Calculated properties

compound  space group  functional  remark  ΔE_mix vs. R-3m Sb and R-3m As [meV per atom]
rhombohedral Sb3As5  R3m  revPBE  doubtful: it includes the strain energy of another functional's geometry  4.595